Task: estimate the DFT-r2SCAN result for ScInGa2B4N8 [C2] (remark: doubtful: it includes the strain energy of another functional's geometry).
Answer: energy relative to the composition-weighted average of InGaB2N4 and ScGaB2N4 in their I-4 forms 4.088 meV per atom